First-principles data

At the DFT (r2SCAN) level, a (100)-oriented LaPdAl$_2$ surface (space group Cmcm, #63) (outermost layer LaPdAl$_2$, subsurface LaPdAl$_2$) shows a Δz of surface La (positive away from the slab center) of -0.12 Å, a Δz of surface Pd (positive away from the slab center) of -0.07 Å and a Δz of surface Al (positive away from the slab center) of 0.03 Å.
According to DFT (r2SCAN), a (100)-oriented Nb$_5$Mn$_4$P$_4$ surface (space group I4/m, #87) (outermost layer half a plane of Nb, subsurface half a plane of P, half a plane of Nb and Nb) has a Δz of surface Nb (positive away from the slab center) of -0.30 Å.
According to DFT (r2SCAN), a (110)-oriented Ba$_2$NiO$_4$ surface (space group I4/mmm, #139) (outermost layer half a plane of O, subsurface Ba$_2$NiO$_2$) has a Δz of surface O (positive away from the slab center) of -0.26 Å.
At the DFT (r2SCAN) level, a (0001)-oriented LiRuF$_6$ surface (space group R-3, #148) (outermost layer half a plane of Li, subsurface 3 F) shows a Δz of surface Li (positive away from the slab center) of -2.21 Å.
At the DFT (r2SCAN) level, a (100)-oriented Cd$_2$Si(P$_2$O$_7$)$_2$ surface (space group C2/c, #15) (outermost layer Cd, subsurface O) shows a Δz of surface Cd (positive away from the slab center) of -0.90 Å.
At the DFT (r2SCAN) level, a (10-10)-oriented Fe2P-type dinickel phosphide surface (outermost layer Ni, subsurface P, Ni and Ni$_2$P) shows a Δz of surface Ni (positive away from the slab center) of -0.29 Å.
At the DFT (r2SCAN) level, a (110)-oriented Ti$_6$In$_2$O surface (space group C2/m, #12) (outermost layer TiIn, subsurface 2 Ti) shows a Δz of surface Ti (positive away from the slab center) of -0.01 Å and a Δz of surface In (positive away from the slab center) of 0.09 Å.
At the r2SCAN+rVV10 level, the (013) surface of Ba2ZnS3 (space group Pnma) (ending in Zn over Ba) shows a Δz of surface Zn (positive away from the slab center) of -0.40 Å.
According to DFT (r2SCAN), a (100)-oriented MnCo$_2$Al$_3$ surface (space group P4/mmm, #123) (outermost layer half a plane of MnCo$_2$, subsurface 3 Al) has a Δz of surface Mn (positive away from the slab center) of 0.25 Å and a Δz of surface Co (positive away from the slab center) of 0.01 Å.
At the DFT (r2SCAN) level, a (101)-oriented RbCaFe$_4$As$_4$ surface (space group P4/mmm, #123) (outermost layer As, subsurface As and Fe) shows a Δz of surface As (positive away from the slab center) of -0.09 Å.
According to DFT (r2SCAN), a (100)-oriented Bi$_2$Pd(SeO$_3$)$_4$ surface (space group P2$_1$/c, #14) (outermost layer O, subsurface BiO) has a Δz of surface O (positive away from the slab center) of 0.00 Å.
According to DFT (r2SCAN), the (40-3) surface of Ba8SrMg2 (space group C2/m) (ending in Ba2Mg over 2 Ba) has a Δz of surface Mg (positive away from the slab center) of -0.44 Å.